Calculated properties

| crystal | symmetry | method | computed band gap [eV] |
|---|---|---|---|
| trigonal Sn3SSe2Te3 | P3m1 | HSE06 | 0.00 |